Calculated properties

With DFT-r2SCAN, we obtain for tetragonal magnesium rhodium titanium nitride Mg8RhTi31N40 (space group P4/m) a formation energy from the elements of -1.7 eV per atom. Calculations on rhombohedral Hf2PS2 (space group R-3m) with r2SCAN+rVV10 yield a formation energy from the elements of -1.6 eV per atom. With DFT-r2SCAN, we obtain for monoclinic bismuth rhodium telluride BiRh2Te3 (space group Pc) a formation energy from the elements of -0.4 eV per atom. Calculations on rhombohedral Ba5MgSc2W2O15 (space group R-3m) with DFT-HSE06 yield a formation energy from the elements of -3.0 eV per atom. Calculations on tetragonal ordered Zr0.2Ti0.8N (space group I4/m) with DFT-PBEsol yield a formation energy from the elements of -1.9 eV per atom. With r2SCAN+rVV10, we obtain for monoclinic Ag2HgSiTe2Se2 (space group C2) a formation energy from the elements of -0.2 eV per atom. With r2SCAN+rVV10, we obtain for rhombohedral strontium tin arsenide SrSnAs2 (space group R-3m) a formation energy from the elements of -0.6 eV per atom. Calculations on tetragonal cesium magnesium fluoride Cs3Mg2F7 (space group I4/mmm) with r2SCAN+rVV10 yield a formation energy from the elements of -3.5 eV per atom. Calculations on Ruddlesden-Popper Sr2HfO4 (space group I4/mmm) with DFT-r2SCAN yield a formation energy from the elements of -3.4 eV per atom. Calculations on hexagonal vanadium boride V3B8 (space group P6/mmm) with DFT-PBEsol yield a formation energy from the elements of -0.6 eV per atom. Calculations on rhombohedral hafnium gallium carbide Hf5Ga2C3 (space group R-3m) with DFT-r2SCAN yield a formation energy from the elements of -0.9 eV per atom. Calculations on triclinic Hg10GeTcSe4S8 (space group P1) with r2SCAN+rVV10 yield a formation energy from the elements of -0.1 eV per atom. With r2SCAN+D4, we obtain for trigonal lutetium carbide Lu2C (space group P-3m1) a formation energy from the elements of -0.5 eV per atom. Calculations on orthorhombic cadmium indium tin nitride CdIn2SnN4 (space group Pmc2_1) with r2SCAN+rVV10 yield a formation energy from the elements of 0.0 eV per atom. Calculations on Cs3VMo2(SO4)6 (space group P-3) with r2SCAN+U yield a formation energy from the elements of -1.9 eV per atom. With DFT-HSE06, we obtain for LiPbF3 (space group Pnma) a formation energy from the elements of -2.6 eV per atom. With DFT-r2SCAN, we obtain for orthorhombic iron cobalt silicide FeCoSi (space group Pnma) a formation energy from the elements of -0.3 eV per atom. With DFT-HSE06, we obtain for tetragonal tristrontium silicate (Sr3SiO5) (space group P4/ncc) a formation energy from the elements of -3.0 eV per atom. With r2SCAN+U, we obtain for triclinic KFe4Si3O12 (space group P-1) a formation energy from the elements of -2.4 eV per atom. With r2SCAN+rVV10, we obtain for tetragonal vanadyl arsenate (VO(AsO4)) (space group P4/n) a formation energy from the elements of -1.9 eV per atom. With DFT-r2SCAN, we obtain for CoNiSi4 (space group R-3m) a formation energy from the elements of -0.4 eV per atom. With DFT-r2SCAN, we obtain for tetragonal SrB2C2 (space group I4/mcm) a formation energy from the elements of -0.4 eV per atom. Calculations on monoclinic copper nickel telluride CuNi3Te4 (space group C2/m) with r2SCAN+rVV10 yield a formation energy from the elements of -0.1 eV per atom. With DFT-r2SCAN, we obtain for fcc gallium a formation energy from the elements of 0.1 eV per atom. With DFT-r2SCAN, we obtain for tetragonal Ti2Sb2O (space group P4/mmm) a formation energy from the elements of -1.3 eV per atom. With DFT-r2SCAN, we obtain for orthorhombic W4CoIr3 intermetallic (space group Pmm2) a formation energy from the elements of -0.2 eV per atom. With r2SCAN+rVV10, we obtain for Ba3Ir4Ge16 (space group I4/mmm) a formation energy from the elements of -0.4 eV per atom. Calculations on cubic bismuth nickel oxide Bi4Ni6O19 (space group I23) with DFT-r2SCAN yield a formation energy from the elements of -1.0 eV per atom. With DFT-HSE06, we obtain for hexagonal silver gold scandium oxide AgAu3Sc4O8 (space group P6_3/mmc) a formation energy from the elements of -2.3 eV per atom. With DFT-r2SCAN, we obtain for orthorhombic cesium silver vanadium sulfide Cs2AgVS4 (space group Fddd) a formation energy from the elements of -1.2 eV per atom. With DFT-r2SCAN, we obtain for MgAl2GeAs4 (space group I-42m) a formation energy from the elements of -0.5 eV per atom. With DFT-r2SCAN, we obtain for orthorhombic lanthanum gadolinium uranium oxide LaGdUO6 (space group Imm2) a formation energy from the elements of -3.7 eV per atom.